Computed values

- In-Gd co-doped h-BN-like AlN (8.33% In, 8.33% Gd of cation sites), constrained to be planar, cell and ions relaxed to zero stress, single Al40In4Gd4N48 SQS cell: r2SCAN+rVV10 cell volume per cation 21.61 Å^3, ratio of the c to the a lattice parameter 1.289
- antipolar Pbca-Hf0.5Zr0.5O2 with 6.25% of the host cations replaced by tin, +2% biaxial strain relative to the polar phase's (001) plane, lowest-energy orientation for this phase, one Hf15Zr15Sn2O64 SQS cell: r2SCAN+rVV10 cell volume per cation 33.94 Å^3, (σxx + σyy)/2 with z along the plane normal, tensile positive 7.9 GPa
- La-doped wurtzite ZnO with La on 8.33% of cation sites and charge-compensating vacancies on 4.17% of cation sites, fully relaxed, one Zn42La4O48 SQS, lowest unconstrained polarization switching pathway found for 48 f.u.: r2SCAN+rVV10 VTS per cation 24.55 Å^3, c/a at the transition state 1.600, calculated band gap Eg (at the transition state) 1.4 eV
- wurtzite ZnO with Ga on 8.33% of the cation sites and compensating vacancies on 4.17% of the cation sites, stress-free, one quasi-random Zn42Ga4O48 cell, lowest unconstrained path found for polarization reversal in 48 formula units: r2SCAN+rVV10 VTS per cation 23.66 Å^3, c/a at the transition state 1.591, calculated band gap Eg (at the transition state) 1.1 eV
- Ca,W-codoped polar orthorhombic Hf0.5Zr0.5O2 (Pca2₁) with 3.12% Ca and 3.12% W on the cation sites, fully relaxed, one Hf15Zr15CaWO64 SQS, lowest unconstrained polarization switching pathway found for 32 f.u.: r2SCAN+rVV10 VTS per cation 33.49 Å^3, calculated band gap Eg (at the transition state) 3.2 eV
- layered hexagonal (held flat) AlN with Zn on 8.33% of the cation sites and Ge on 8.33% of the cation sites, stress-free, one quasi-random Al40Zn4Ge4N48 cell: r2SCAN+rVV10 cell volume per cation 19.85 Å^3, ratio of the c to the a lattice parameter 1.281
- polar orthorhombic (Pca21) ZrO2 with Ga on 6.25% of the cation sites and compensating vacancies on 1.56% of the O sites, -1% biaxial strain relative to the polar phase's (001) plane, lowest-energy orientation for this phase, one Zr30Ga2O63 SQS cell: r2SCAN+rVV10 cell volume per cation 33.27 Å^3, (σxx + σyy)/2 with z along the plane normal, tensile positive -4.3 GPa
- polar orthorhombic (space group No. 29) Hf0.5Zr0.5O2 with Mg on 3.12% of cation sites, compensating V_O on 1.56% and uncompensated V_O on 1.56% of O sites, stress-free, single Zr16Hf15MgO62 special quasirandom structure, collective polarization reversal through the Pbcm intermediate with oxygen crossing the cation planes: r2SCAN+rVV10 VTS per cation 32.64 Å^3, calculated band gap Eg (at the transition state) 1.5 eV